First-principles data

At the r²SCAN level, a neutral V(Se) center in orthorhombic Ti₃Se [Cmcm] shows an E_vac (most electronegative element) of 4.47 eV and a total magnetic moment change ΔM upon vacancy formation of 0.00 μB.
According to r²SCAN, tetragonal PdPt₈ (301) [I4/mmm] has an E_surf of 1.7 J m-2.
According to HSE06, cubic PbZn₂₆O₂₇ [F-43m] has a calculated bandgap energy of 1.6 eV.
According to r2SCANh, Rb16Li8InAl7H48 [C2/m] has a ΔH_f of -0.3 eV per atom.
According to GW (G0W0 from r2SCAN), tetragonal Ba₃Hf₂O₇ [I4/mmm] (start: r²SCAN) has a calculated bandgap energy of 5.7 eV.
At the r²SCAN level, tetragonal ScPd₅Sn (113) [P4/mmm] shows an E_surf of 1.5 J m-2.
According to r²SCAN, hexagonal LuYO₃ (10-12) [P6₃/mmc] has an E_surf of 1.4 J m-2.
According to HSE06, orthorhombic Co₂FeO₄ [Imma] has a volume per atom of 10 A^3/atom.
At the r2SCAN+rVV10 level, La3Ir4Ge4 [Immm] shows a bulk modulus of 139 GPa.
At the HSE06 level, orthorhombic InOF [Pmn2₁] shows a ΔH_f of -2.0 eV per atom.
According to GGA-PBEsol, tetragonal Hg₄MnTe₄Se [I-4] has a bulk modulus of 44 GPa.
At the RPBE level, hexagonal LaZn₅ [P6/mmm] (remark: −1.68 eV and −1.90 eV on other faces) shows an energy of chlorine adsorption with the revised Perdew–Burke–Ernzerhof (RPBE) functional of -2.51 eV.
At the LDA level, tetragonal Mg₂Ag₆Ga [P4₂/mnm] shows a crystallographic density D_x of 8.78 g cm⁻³, a formation energy ΔE_cp relative to the most competing phases of -4 meV/atom and an electronic density of states at the Fermi level N(E_F) of 0.27 per eV per atom.
At the r2SCAN, with faces that a learned potential relaxed and DFT didn't level, orthorhombic MnCuGa [Imma] shows an energy of formation of a 5 nm nanocrystal based on surface slabs optimised with an ML potential instead of DFT of -0.007 eV per atom.
At the r²SCAN level, EuAuIn2 [Cmcm] shows a G-modulus of 31 GPa and a tensile modulus of 80 GPa.
At the r²SCAN level, monoclinic Sn₂SiO₆ [C2/c] shows an elongation of the Wulff shape of 2.57, a flatness of the minimum-surface-energy crystal shape of 1.14, a fractional area of the dominant set of symmetry-equivalent faces on the Wulff polyhedron of 59 %, an area-averaged γ of the equilibrium crystal shape (ECS) of 0.562 J m-2, a formation energy E_f of 5 nm NPs of -1.897 eV per atom and a sphericity of the equilibrium crystal shape of 0.76.